First-principles data

Task: estimate the PET-MAD-S 1.6+D3(BJ) (machine-learned potential) result for AgSbS (space group C2/m) (under an applied pressure of 6 GPa).
Answer: lowest Γ-point phonon frequency excluding acoustic modes (imaginary reported as negative) 50.41 1/cm

Q: What does hybrid DFT (HSE06) give for Hf2S (space group P63/mmc) (+1.2% uniaxial strain along [11-20])?
A: The lowest Γ-point phonon frequency excluding acoustic modes (imaginary reported as negative) is 80.92 1/cm.

Q: What does HISS+SOC give for NaBiHf2O6 (space group Imm2) (-2% uniaxial strain along [001])?
A: The lowest Γ-point phonon frequency excluding acoustic modes (imaginary reported as negative) is 49.94 1/cm.

Q: What does DFT (r2SCAN) give for MgHgZnSe3 (space group Cm)?
A: The lowest Γ-point phonon frequency excluding acoustic modes (imaginary reported as negative) is 33.25 1/cm.

Task: estimate the MACE-MPA-0 (machine-learned potential) result for Pd7Cd (space group Fm-3m) (-2.4% uniaxial strain parallel to [110]).
Answer: lowest Γ-point phonon frequency excluding acoustic modes (imaginary reported as negative) 83.16 1/cm

Task: estimate the DFT (r2SCAN) result for zinc hexafluorostannate (ZnSnF6) (space group R-3).
Answer: lowest Γ-point phonon frequency excluding acoustic modes (imaginary reported as negative) 121.4 1/cm

Q: What does DFT (PBEsol) give for HfZr2C3 (space group P3m1)?
A: The lowest Γ-point phonon frequency excluding acoustic modes (imaginary reported as negative) is 70.27 1/cm.

Q: What does DFT (PBEsol) give for ordered InSb0.5P0.5 (space group P-4m2)?
A: The lowest Γ-point phonon frequency excluding acoustic modes (imaginary reported as negative) is 46.82 1/cm, the lattice thermal conductivity at 300 K, averaged over x, y and z is 11.81 W m-1 K-1, the lattice contribution to the thermal conductivity normal to the c axis at 300 K is 12.65 W m-1 K-1, the lattice thermal conductivity parallel to c (300 K) is 10.13 W m-1 K-1 and the average κ_L at 300 K (isotopically pure) is 11.86 W m-1 K-1.

Q: What does DFT (r2SCAN) give for calcium tungstate (CaWO4) (space group I4_1/a)?
A: The lowest Γ-point phonon frequency excluding acoustic modes (imaginary reported as negative) is 84.80 1/cm.

Q: What does r2SCAN+D3(BJ) give for orthorhombic copper germanate (-0.5% uniaxial strain parallel to [010]) (remark: not the ground state)?
A: The lowest Γ-point phonon frequency excluding acoustic modes (imaginary reported as negative) is 55.50 1/cm.

Q: What does DFT (PBEsol) give for CsGeAs (space group P3m1)?
A: The lowest Γ-point phonon frequency excluding acoustic modes (imaginary reported as negative) is 66.54 1/cm.

Task: estimate the DFT (r2SCAN) result for ordered AlP0.25As0.75 (space group P3m1).
Answer: lowest Γ-point phonon frequency excluding acoustic modes (imaginary reported as negative) 63.42 1/cm, lattice thermal conductivity at 300 K, averaged over x, y and z 56.18 W m-1 K-1, lattice contribution to the thermal conductivity normal to the c axis at 300 K 63.68 W m-1 K-1, lattice thermal conductivity parallel to c (300 K) 41.19 W m-1 K-1 and average κ_L at 300 K (isotopically pure) 56.18 W m-1 K-1